First-principles data

Crystal, Case, Theory, Remark, Result
germanium (100) surface in the 2×1 reconstruction with one hydrogen atom at each end of every dimer, "etch step (*Ge)2(*GeH)GeH + H2(g) → (*Ge)2GeH2 + *GeH2 (H2 breaking the Ge-Ge dimer bond), 1.28 nm² supercell", transition-state theory on HSE06-D3(BJ)//r2SCAN+rVV10, r2SCAN+rVV10 missed its lab check on barriers, log10 of the forward rate per vacant site (s⁻¹) from the gas at a reactant partial pressure of 1 Torr and 25 °C -29.2; log10 of the forward rate per vacant site (s⁻¹) from the gas at a reactant partial pressure of 1 Torr and 250 °C -14.2; log10 of the forward rate per vacant site (s⁻¹) from the gas at a reactant partial pressure of 1 Torr and 600 °C -6.1
Si(111)-Cl surface, "reaction H2(g) + Cl* → H* + HCl(g) (exchange with a surface group; the two bonds swap partners) at a surface Si atom, surface cell area 1.15 nm²", transition-state theory on rev-vdW-DF2//r2SCAN+rVV10, not checked against measurements; a higher saddle may lie on the way, log10 of the rate in s⁻¹ per unoccupied site for gas-phase reactant at 1 Torr crossing the barrier at 400 °C -12.3; log10 of the rate in s⁻¹ per unoccupied site for gas-phase reactant at 1 Torr crossing the barrier at 600 °C -8.5; log10 of the rate in s⁻¹ per unoccupied site for gas-phase reactant at 1 Torr crossing the barrier at 800 °C -6.2; log10 of the rate in s⁻¹ per unoccupied site for gas-phase reactant at 1 Torr crossing the barrier at 1000 °C -4.5
amorphous SiO2 with a free OH density of 1.4 nm⁻², "etch step (*O)2SiF2 + H2O(g) → (*O)SiF2(OH) + *OH (H2O breaking the Si-O back bond; once the site has reacted with 1 HF), central Si with r(Si–F) = 1.58, 1.58 Å and r(Si–O) = 1.59, 1.60 Å before reaction, scissile bond 1.60 Å, A_cell = 1.45 nm²", transition-state theory on HSE06-D3(BJ)//r2SCAN+rVV10 with a ωB97M-V cluster correction, "r2SCAN+rVV10 missed its lab check on barriers; one patch of a glass that a learned potential made; one site of one small amorphous model; the surface is metastable, as it has a lower form", log10 of the forward rate per vacant site (s⁻¹) from the gas at a reactant partial pressure of 1 Torr and 25 °C -10.1; log10 of the forward rate per vacant site (s⁻¹) from the gas at a reactant partial pressure of 1 Torr and 250 °C -4.9; log10 of the forward rate per vacant site (s⁻¹) from the gas at a reactant partial pressure of 1 Torr and 600 °C -2.0; log10 of the elementary-step rate constant in s⁻¹ from the adsorbed state at T = 25 °C -6.1; log10 of the elementary-step rate constant in s⁻¹ from the adsorbed state at T = 250 °C 1.4; log10 of the elementary-step rate constant in s⁻¹ from the adsorbed state at T = 600 °C 5.4
otherwise H-saturated Si(110), "reaction SiH4(g) → SiH3* + H* (dissociative adsorption) at two bonded surface atoms (bare Ge and bare Ge), surface cell area 1.25 nm²", transition-state theory on RPBE//r2SCAN+rVV10, r2SCAN+rVV10 missed its lab check on barriers, log10 of the rate in s⁻¹ per unoccupied site for gas-phase reactant at 1 Torr crossing the barrier at 400 °C -4.8; log10 of the rate in s⁻¹ per unoccupied site for gas-phase reactant at 1 Torr crossing the barrier at 600 °C -3.0; log10 of the rate in s⁻¹ per unoccupied site for gas-phase reactant at 1 Torr crossing the barrier at 800 °C -1.9; log10 of the rate in s⁻¹ per unoccupied site for gas-phase reactant at 1 Torr crossing the barrier at 1000 °C -1.0